Simulation summary

| Crystal | Space group | Case | Functional | Remark | Result | measured |
|---|---|---|---|---|---|---|
| CaCdBr2 | No. 166 | - | PBEsol | - | E_f -1.4 eV atom⁻¹ | - |
| Ba2Ga | No. 139 | - | PET-MAD-S 1.6 (machine-learned potential) | without LO-TO splitting | ω_max(Γ) 109 1/cm | - |
| HgGeF6 | No. 148 | - | PET-MAD-S 1.6 (machine-learned potential) | - | bulk modulus B 28 GPa | - |
| SnMo3Se8 | No. 148 | - | r²SCAN | without LO-TO splitting | ω_max(Γ) 205 1/cm | - |
| Ti4Si3GeS4 | No. 121 | - | PBEsol+DMFT | - | calculated band gap 0.0 eV | - |
| Ti2TaBi | No. 123 | - | PBEsol | - | bulk modulus B 132 GPa | - |
| Fe2Pt3Ni | C2/m | - | SOGGA11 | - | E_f -0.3 eV atom⁻¹ | - |
| LuScGe2O7 | No. 5 | - | r²SCAN+rVV10 | - | calculated smallest direct gap 4.706 eV | - |
| rock-salt KBr | Fm-3m | - | PET-OMAD-S (machine-learned potential) | - | longitudinal sound velocity vl (polycrystalline) 3.001 km s⁻¹; speed of sound (shear waves, polycrystal) 1.670 km s⁻¹; elastic-constant Debye temperature TD 169.1 K | longitudinal speed of sound 3.08 km/s (298 K), transverse speed of sound 1.685 km/s (NaCl structure, polycrystal, derived from elastic constants and density, VRH average), Debye temperature 177 K (rock salt) |
| AgCoS2 | No. 12 | - | PBEsol | doubtful: it relaxed to a cell whose proportions differ from the given one's by over 8% | isotropic shear modulus μ (Hill approximation) 33.84 GPa; E_Hill 91.99 GPa; largest normal-mode wavenumber at the simulation cell's Brillouin-zone center 412.1 1/cm; Poisson's ratio from the Hill-averaged bulk and shear moduli 0.359 | - |
| In6Bi3Pt | No. 8 | - | r²SCAN | - | E_f -0.1 eV atom⁻¹ | - |
| Ga2AsSb | P3m1 | -1.2% uniaxial strain along [11-20] | r²SCAN+D3(BJ) | - | atomic volume 25 Å³/atom | - |
| TaPt2Ag | No. 139 | - | PBEsol | - | C13 203.3 GPa; C33 384.7 GPa; C44 124.0 GPa; directionally averaged bare plasma frequency 3.143 eV; ħω_p,ab 3.106 eV; Drude ħω_p (c-axis component) 3.217 eV | - |
| Ba2LuO3F | P4/nmm | - | HSE06 | - | elastic-constant Debye temperature TD 309.5 K | - |
| CuAl | No. 191 | - | r²SCAN-L | - | density of states within about 0.2 eV of the Fermi energy 0.285 states/eV per atom | - |
| Na2MoO2Te2 | No. 15 | - | HSE06 | - | elastic-constant Debye temperature TD 132.0 K | - |